Crystal, Space group, Functional, Result
Cu2Au, "Cmcm, No. 63", DFT (r2SCAN), stiffness matrix element C44 48.7 GPa; stiffness matrix element C55 72.4 GPa; stiffness matrix element C66 58.6 GPa
BaRh2Ga, "R-3m, No. 166", DFT (r2SCAN), Ba 5p orbital occupancy per atom 6.0; DOS-weighted average of E − E_F over occupied Ba 5p states -13.81 eV; Rh 4d orbital occupancy per atom 8.5; DOS-weighted average of E − E_F over occupied Rh 4d states -2.44 eV; Ga 4s orbital occupancy per atom 1.3; DOS-weighted average of E − E_F over occupied Ga 4s states -6.85 eV